DFT results

crystal & symmetry & case & method & remark & result \\
\hline
intermetallic NiFe & #59 & (100) slab, 7.5 Å thick film & LDA & - & density of states N(E) averaged over approximately E$_{F}$ ± 0.2 eV 1.108 states/eV per atom; spin polarization P close to the Fermi level -52.52 %; max. atomic spin moment m$_{s}$ 2.916 μ_B \\
3R-NbSe2 & R3m & sheet, 4 layers & LDA (VWN) & doubtful: the k-mesh, or the interpolation on it, may be too coarse & density of states N(E) averaged over approximately E$_{F}$ ± 0.2 eV 0.881 states/eV per atom \\
LaAl$_{2}$Ge$_{2}$ (lanthanum aluminum germanide) & #164 & - & vdW-DF-C09 & - & density of states N(E) averaged over approximately E$_{F}$ ± 0.2 eV 0.366 states/eV per atom \\
Li2PdGa & F-43m & (110) surface, 8.5 Å film & GGA-PBEsol & - & density of states N(E) averaged over approximately E$_{F}$ ± 0.2 eV 0.410 states/eV per atom \\